At the HSE06 level, the Ga2Al3AsSb4 (010) surface in Cm, no. 8 (d_slab = 8.6 Å) shows a surface energy σ of 0.59 J m-2.
According to r²SCAN, the ScRu4Sn3 (100) surface in I4/mmm, no. 139 (d_slab = 6.7 Å) has a surface energy σ of 1.67 J m-2.
According to r²SCAN, the BaSrCl4 (11-20) surface in R-3m, no. 166 (d_slab = 10.0 Å) has a surface energy σ of 0.29 J m-2.
At the SevenNet-l3i5+D3(BJ) (machine-learned potential) level, the (11-20) surface of YCuS2 in P3m1 (7.7 Å film) shows a surface energy σ of 0.96 J m-2.
At the PET-MAD-S 1.6 (machine-learned potential) level, the Hf4AuZnN2 (11-20) surface in P-6m2, no. 187 (d_slab = 4.8 Å) shows a surface energy σ of 1.95 J m-2.
According to SevenNet-l3i5 (machine-learned potential), the VW3N4 (100) surface in Imm2, no. 44 (d_slab = 5.7 Å) has a surface energy σ of 1.80 J m-2.
According to MS0, the (001) surface of LaIr4B4 in P42/n (5.9 Å film) (remark: doubtful: it includes the strain energy of another functional's geometry) has a surface energy σ of 2.25 J m-2.
According to PET-OMat-S (machine-learned potential), the MgLa2 (110) surface in P4/mmm, no. 123 (d_slab = 10.6 Å) has a surface energy σ of 0.62 J m-2.
At the HISS level, the (001) surface of WHg2TlF6 in Immm (9.7 Å film) (remark: doubtful: it includes the strain energy of another functional's geometry) shows a surface energy σ of 0.01 J m-2.
At the BEEF-vdW level, the Pd4BiAs3 (010) surface in Imm2, no. 44 (d_slab = 12.0 Å) (remark: doubtful: it includes the strain energy of another functional's geometry) shows a surface energy σ of 0.92 J m-2.
At the MACE-MPA-0 (machine-learned potential) level, the Fe2Si (11-20) surface in P-3m1, no. 164 (d_slab = 5.8 Å) shows a surface energy σ of 2.15 J m-2.
According to LDA, the CoMnS3 (010) surface in P21/m, no. 11 (d_slab = 8.2 Å) (remark: doubtful: it includes the strain energy of another functional's geometry) has a surface energy σ of 1.01 J m-2.
According to HSE06, the Sc7Ge2Te2 (010) surface in Imm2, no. 44 (d_slab = 20.6 Å) (remark: doubtful: it includes the strain energy of another functional's geometry) has a surface energy σ of 1.45 J m-2.
At the HSE06 level, the BaGeO3 (100) surface in P212121, no. 19 (d_slab = 4.6 Å) shows a surface energy σ of 0.51 J m-2.
At the SG4 level, the (100) surface of Ir3CuZn4 in I4/mmm (8.4 Å film) (remark: doubtful: it includes the strain energy of another functional's geometry) shows a surface energy σ of 1.89 J m-2.
According to LDA, the HgZn2S2Se (11-20) surface in P3m1, no. 156 (d_slab = 7.9 Å) (remark: doubtful: it includes the strain energy of another functional's geometry) has a surface energy σ of 0.51 J m-2.
At the HSEsol level, the IrGe4 (001) surface in Ccce, no. 68 (d_slab = 8.5 Å) (remark: doubtful: it includes the strain energy of another functional's geometry) shows a surface energy σ of 1.39 J m-2.
According to LDA (VWN), the (001) surface of Ga2Al in P4/mmm (6.1 Å film) (remark: doubtful: it includes the strain energy of another functional's geometry) has a surface energy σ of 0.74 J m-2.
At the r²SCAN level, the SrRuRhSi2 (100) surface in I-4m2, no. 119 (d_slab = 6.2 Å) shows a surface energy σ of 1.80 J m-2.
According to SCAN+rVV10, the (0001) surface of Al in R-3m (14.0 Å film) (remark: doubtful: it includes the strain energy of another functional's geometry) has a surface energy σ of 0.95 J m-2. In experiments on Al (Fm-3m), the mean surface energy is 0.98 J/m².
According to PET-OMAD-S (machine-learned potential), the (100) surface of BaPt2AsSb in P21/m (9.4 Å film) has a surface energy σ of 0.65 J m-2.
According to HSE06, the (100) surface of perovskite SrIrO3 in Pnma (5.6 Å film) (remark: doubtful: it includes the strain energy of another functional's geometry) has a surface energy σ of 1.15 J m-2.
According to r²SCAN+SOC, the ThAsS (100) surface in P4/nmm, no. 129 (d_slab = 9.9 Å) (remark: doubtful: it includes the strain energy of another functional's geometry) has a surface energy σ of 1.05 J m-2.
At the SG4 level, the BaHfS3 (001) surface in Pnma, no. 62 (d_slab = 6.9 Å) (remark: doubtful: it includes the strain energy of another functional's geometry) shows a surface energy σ of 0.56 J m-2.
According to PBEsol, the D0a MoNi3 (001) surface (d_slab = 13.2 Å) has a surface energy σ of 3.04 J m-2.
According to LDA+SOC, the UReB4 (010) surface in Cmmm, no. 65 (d_slab = 13.9 Å) (remark: doubtful: it includes the strain energy of another functional's geometry) has a surface energy σ of 3.22 J m-2.
At the LDA level, the Ti2SnO6 (10-10) surface in P-31m, no. 162 (d_slab = 13.0 Å) (remark: doubtful: it includes the strain energy of another functional's geometry) shows a surface energy σ of 2.07 J m-2.
According to HISS, the (110) surface of NiCu3 in P4/mmm (8.8 Å film) (remark: doubtful: it includes the strain energy of another functional's geometry) has a surface energy σ of 1.64 J m-2.
At the SevenNet-0 (machine-learned potential) level, the (010) surface of BaO6Cl2 in Fdd2 (6.7 Å film) shows a surface energy σ of 0.19 J m-2.
At the PBEsol+SOC level, the zinc-blende AlAs (110) surface in F-43m, no. 216 (d_slab = 8.0 Å) (remark: doubtful: it includes the strain energy of another functional's geometry) shows a surface energy σ of 0.81 J m-2.
According to r²SCAN+SOC, the ScAuAg (110) surface in P4/mmm, no. 123 (d_slab = 7.4 Å) (remark: doubtful: it includes the strain energy of another functional's geometry) has a surface energy σ of 1.20 J m-2.
According to PBEsol, the (0001) surface of Ti3Pd4In2 in P-3m1 (8.5 Å film) has a surface energy σ of 1.94 J m-2.